Computed values

According to DD-r2SCAN, a vacancy of Zn in InGaZnO4 (P2/m) (with its cations ordered, net spin 0 μB at charge 0 and 1 μB at charge -1, in a metastable form at charge 0) (remark: one charge is never the lowest (negative U); may be a broken-symmetry spin state; the carrier changes its orbital on the way; from an extrapolated curve; such barriers missed their lab check, and real ones can be far lower) has a classical h⁺ capture barrier (CCD curve crossing, q_initial = -1) of 0.03 eV.